{"formula": "F6Ni2Pb", "sg": "P-31m, no. 162", "xc": "r2SCAN+U", "electric field gradient Vzz at Pb [×10²¹ V/m²]": -7.41, "EFG asymmetry parameter η at the Pb site": 0.00, "electric field gradient Vzz at Ni [×10²¹ V/m²]": 0.32, "EFG asymmetry parameter η at the Ni site": 0.00, "magnitude of the Ni quadrupole coupling constant [MHz]": 1.24, "highest nuclear quadrupole resonance frequency of nickel [MHz]": 0.620}
{"formula": "C17H20Br2O", "sg": "P21", "xc": "r2SCAN+rVV10", "electric field gradient Vzz at O [×10²¹ V/m²]": -17.0, "EFG asymmetry parameter η at the O site": 0.34, "magnitude of the O quadrupole coupling constant [MHz]": 10.5, "highest nuclear quadrupole resonance frequency of oxygen [MHz]": 3.09}
{"formula": "AgCaO8Se2", "sg": "C2/m, no. 12", "xc": "r2SCAN meta-GGA", "electric field gradient Vzz at Ag [×10²¹ V/m²]": 15.1, "EFG asymmetry parameter η at the Ag site": 0.23, "electric field gradient Vzz at Ca [×10²¹ V/m²]": -2.91, "EFG asymmetry parameter η at the Ca site": 0.09, "magnitude of the Ca quadrupole coupling constant [MHz]": 2.88, "highest nuclear quadrupole resonance frequency of calcium [MHz]": 0.616}
{"formula": "AlB2Ru5Sc2", "sg": "P4/mbm, no. 127", "xc": "r2SCAN meta-GGA", "electric field gradient Vzz at Sc [×10²¹ V/m²]": 2.86, "EFG asymmetry parameter η at the Sc site": 0.76, "magnitude of the Sc quadrupole coupling constant [MHz]": 15.2, "highest nuclear quadrupole resonance frequency of scandium [MHz]": 3.05, "electric field gradient Vzz at Al [×10²¹ V/m²]": 0.80, "EFG asymmetry parameter η at the Al site": 0.00}
{"formula": "AgIn3P2Se2", "sg": "P-4m2, no. 115", "xc": "r2SCAN+rVV10", "electric field gradient Vzz at Ag [×10²¹ V/m²]": -4.09, "EFG asymmetry parameter η at the Ag site": 0.00, "electric field gradient Vzz at P [×10²¹ V/m²]": 0.116, "EFG asymmetry parameter η at the P site": 0.97, "electric field gradient Vzz at Se [×10²¹ V/m²]": -18.9, "EFG asymmetry parameter η at the Se site": 0.49}
{"formula": "As4HfPd4Ti2", "sg": "Pm, no. 6", "xc": "r2SCAN meta-GGA", "electric field gradient Vzz at Hf [×10²¹ V/m²]": -8.43, "EFG asymmetry parameter η at the Hf site": 0.27, "magnitude of the Hf quadrupole coupling constant [MHz]": 687, "highest nuclear quadrupole resonance frequency of hafnium [MHz]": 146}
{"formula": "Cu6YZr2", "sg": "P6/mmm, no. 191", "xc": "r2SCAN meta-GGA", "electric field gradient Vzz at Y [×10²¹ V/m²]": 8.92, "EFG asymmetry parameter η at the Y site": 0.00, "electric field gradient Vzz at Zr [×10²¹ V/m²]": 0.70, "EFG asymmetry parameter η at the Zr site": 0.00, "magnitude of the Zr quadrupole coupling constant [MHz]": 2.97, "highest nuclear quadrupole resonance frequency of zirconium [MHz]": 0.892}
{"formula": "C26H24CuF2N4O8", "sg": "P-1", "xc": "r2SCAN+rVV10", "electric field gradient Vzz at Cu [×10²¹ V/m²]": -10.5, "EFG asymmetry parameter η at the Cu site": 0.17, "magnitude of the Cu quadrupole coupling constant [MHz]": 55.8, "highest nuclear quadrupole resonance frequency of copper [MHz]": 28.1, "electric field gradient Vzz at F [×10²¹ V/m²]": 27.5, "EFG asymmetry parameter η at the F site": 0.19}
{"formula": "Sr8Ag2Au", "sg": "C2/m", "xc": "r2SCAN meta-GGA", "electric field gradient Vzz at Ag [×10²¹ V/m²]": -3.82, "EFG asymmetry parameter η at the Ag site": 0.21}
{"formula": "InMnPdRh", "sg": "I-4m2, no. 119", "xc": "r2SCAN meta-GGA", "electric field gradient Vzz at Mn [×10²¹ V/m²]": -1.13, "EFG asymmetry parameter η at the Mn site": 0.00, "magnitude of the Mn quadrupole coupling constant [MHz]": 9.03, "highest nuclear quadrupole resonance frequency of manganese [MHz]": 2.71, "electric field gradient Vzz at Rh [×10²¹ V/m²]": 3.68, "EFG asymmetry parameter η at the Rh site": 0.00}
{"formula": "F8Hg2LiSr", "sg": "P-1, no. 2", "xc": "r2SCAN meta-GGA", "electric field gradient Vzz at Li [×10²¹ V/m²]": -0.23, "EFG asymmetry parameter η at the Li site": 0.56, "magnitude of the Li quadrupole coupling constant [MHz]": 0.226, "highest nuclear quadrupole resonance frequency of lithium [MHz]": 0.118, "electric field gradient Vzz at Sr [×10²¹ V/m²]": -1.40, "EFG asymmetry parameter η at the Sr site": 0.99}
{"formula": "C9H16B10O", "sg": "P-1, no. 2", "xc": "r2SCAN+rVV10", "electric field gradient Vzz at O [×10²¹ V/m²]": 14.7, "EFG asymmetry parameter η at the O site": 0.39, "magnitude of the O quadrupole coupling constant [MHz]": 9.08, "highest nuclear quadrupole resonance frequency of oxygen [MHz]": 2.65}
{"formula": "B4CaIr4", "sg": "P42/n, no. 86", "xc": "r2SCAN meta-GGA", "electric field gradient Vzz at Ca [×10²¹ V/m²]": 2.42, "EFG asymmetry parameter η at the Ca site": 0.00, "magnitude of the Ca quadrupole coupling constant [MHz]": 2.39, "highest nuclear quadrupole resonance frequency of calcium [MHz]": 0.512, "electric field gradient Vzz at B [×10²¹ V/m²]": 1.53, "EFG asymmetry parameter η at the B site": 0.61}
{"formula": "CsLiCdBr4", "sg": "P21/m", "xc": "r2SCAN+rVV10", "electric field gradient Vzz at Cs [×10²¹ V/m²]": -2.98, "EFG asymmetry parameter η at the Cs site": 0.12, "magnitude of the Cs quadrupole coupling constant [MHz]": 0.247, "highest nuclear quadrupole resonance frequency of cesium [MHz]": 0.053, "electric field gradient Vzz at Li [×10²¹ V/m²]": 0.027, "EFG asymmetry parameter η at the Li site": 0.83}
{"formula": "NiPd2Sn8", "sg": "P-1, no. 2", "xc": "r2SCAN meta-GGA", "electric field gradient Vzz at Ni [×10²¹ V/m²]": 0.53, "EFG asymmetry parameter η at the Ni site": 0.99, "magnitude of the Ni quadrupole coupling constant [MHz]": 2.08, "highest nuclear quadrupole resonance frequency of nickel [MHz]": 1.20, "electric field gradient Vzz at Pd [×10²¹ V/m²]": -2.95, "EFG asymmetry parameter η at the Pd site": 0.97}
{"formula": "C16H30Cl4N4O2U", "sg": "P-1, no. 2", "xc": "r2SCAN+rVV10", "electric field gradient Vzz at U [×10²¹ V/m²]": 73.3, "EFG asymmetry parameter η at the U site": 0.06, "electric field gradient Vzz at O [×10²¹ V/m²]": 0.30, "EFG asymmetry parameter η at the O site": 0.30, "magnitude of the O quadrupole coupling constant [MHz]": 0.188, "highest nuclear quadrupole resonance frequency of oxygen [MHz]": 0.055}